Calculated properties

| compound | space group | system | method | average nearest-neighbor outward relaxation at the defect site [Å] | maximum change in position of a host atom [Å] |
|---|---|---|---|---|---|
| Na₆LiAgS₄ | P-1 | V_Na× defect (4-fold site), supercell size: 24 atoms | GGA-PBEsol | 0.276 | 0.760 |
| pyrophanite (MnTiO₃) | R-3 | Mn_Ti× defect, supercell size: 40 atoms | GGA-PBE | -0.036 | 0.053 |
| HfTi₂Nb₂N₅ | C2/m | V_N× defect (next to 2 Hf, 1 Nb and 3 Ti), supercell size: 30 atoms | GGA-PBEsol | 0.073 | 0.118 |
| Mg₂CdSnO₄ | Pm | V_O× defect (next to 1 Cd, 1 Mg and 2 Sn), supercell size: 32 atoms | rev-vdW-DF2 | -0.089 | 0.477 |
| α-PbO2-type SnO₂ | Pbcn | V_Sn× defect, supercell size: 48 atoms | r²SCAN | 0.037 | 0.210 |
| Hf₅ZrN₆ | P2/m | V_Hf× defect (site 3 of 3), supercell size: 24 atoms | GGA-PBEsol | 0.096 | 0.102 |
| HfCl₄ | P-1 | V_Cl× defect (2-fold site), supercell size: 30 atoms | PBE+D3(BJ) | -0.043 | 0.775 |
| ScInAl₂N₄ | I-4 | V_Sc× defect, supercell size: 32 atoms | GGA-PBEsol | 0.388 | 0.391 |
| Ta₇Nb | Im-3m | V_Nb× defect, supercell size: 32 atoms | GGA-PBE | -0.149 | 0.149 |
| PbSi4C5 | I-4 | neutral Si vacancy, 30-atom cell | GGA-PBEsol | 0.231 | 0.259 |
| zinc-blende SiGe | F-43m | V_Si× defect, supercell size: 32 atoms | GGA-PBE | -0.119 | 0.119 |
| SbTaS2Se2 | P-6m2 | neutral Sb-on-Se antisite, 24-atom cell | PBE+D3(BJ) | 0.215 | 0.462 |